DFT results

| formula | space group | system | functional | electron affinity [eV] | observed |
|---|---|---|---|---|---|
| (010) AlGaAs₂ surface | Cm, monoclinic | 6.0 Å thick layer | MS2 | 4.99 | - |
| AlSb | F-43m | (110) surface, 10.9 Å film | WC | 4.43 | electron affinity = 3.65 eV (single crystal, (110) face, photoelectric threshold minus gap) |